First-principles data

| formula | space group | system | theory | remark | net spin moment of the cell [μB] | largest spin moment on one atom [μB] |
|---|---|---|---|---|---|---|
| K2UO4 | I4/mmm | neutral U vacancy, 35-atom cell | DFT-r2SCAN | - | 6 | 1.009 |
| SrSeO3 | Pnma | Fe substituting for Se, 1 in 8 | r²SCAN+rVV10 | - | 4 | 2.891 |
| K3Cd3OCl8 | P1, No. 1 | near configuration | DFT-r2SCAN | - | 2 | 0.807 |
| CdI2-type SiS2 | - | Ru(Si), on 1 of 9 sublattice sites | rVV10 | - | 1.925 | 0.937 |
| RbVBr3 | P6_3/mmc, No. 194 | neutral Vac(Rb), calculated in a cell of 30 atoms | DFT-r2SCAN | - | 17 | 2.532 |
| Mg2CdZnS4 | I-42m | Ag substituting for Cd, 1 in 5 | r²SCAN+D3(BJ)-ATM | - | 1 | 0.224 |
| 2H delafossite AgAlO2 | - | Mo(Ag), on 1 of 8 sublattice sites | mTASK | - | 5 | 3.619 |
| MnTiF6 | Fm-3m, No. 225 | Cl(F), on 1 of 24 sublattice sites | DFT (LDA) | - | 20 | 4.522 |
| RbGeBr2I | P2_1/m, No. 11 | neutral V(Rb), calculated in a cell of 30 atoms | DFT (LDA) | - | 0.984 | 0.201 |
| In4AlP3As2 | Imm2 | neutral P vacancy (next to 2 Al and 2 In), 30-atom cell | DFT (LDA) | doubtful | 0.444 | 0.172 |
| Ga5Al2Sb7 | I-4m2, No. 119 | Sn(Sb) (site 4 of 4), 7.14% Sn substitution | RS-DDH | doubtful | 0.000 | 0.000 |
| Cs2NaAsBr6 | Fm-3m | neutral Cu interstitial, 30-atom cell | BEEF-vdW | - | 0.999 | 0.249 |